{"compound": "Mo", "space_group": "Im3̄m", "system": "(100) cleavage through a layer of substitutional Mg on Mo sites, 2.52 Mg atoms/nm² (1 per 4 primitive surface cells), charge-neutral supercell, cleaved between atomic layers 1.58 Å apart", "method": "RPBE on rescaled r²SCAN geometries", "remark": "not checked against measurements; may be of another magnetic state", "relaxed work of separation W_sep (both surfaces combined) [J m⁻²]": 5.09}
{"compound": "Fe", "space_group": "Im3̄m", "system": "(100) cleavage through a layer of substitutional P on Fe sites, 3.22 P atoms/nm² (1 per 4 primitive surface cells), charge-neutral supercell, cleaved between atomic layers 1.39 Å apart", "method": "RPBE on rescaled PBEsol geometries", "remark": "not checked against measurements", "relaxed work of separation W_sep (both surfaces combined) [J m⁻²]": 3.88}